Calculated properties

Within r2SCAN+rVV10, SrUZrS6 [P-31c] is found to have a magnitude of the S quadrupole coupling constant of 2.33 MHz and a highest ν_NQR(S) of 1.24 MHz.

Within r2SCAN meta-GGA, EuHfB₂O₆ [R3̄, #148] is found to have a magnitude of the Hf quadrupole coupling constant of 328 MHz, a highest ν_NQR(Hf) of 70.3 MHz, a Vzz(B) of 2.71 ×10²¹ V/m², a ηQ(B) of 0.00, a magnitude of the B quadrupole coupling constant of 2.66 MHz and a highest ν_NQR(B) of 1.33 MHz.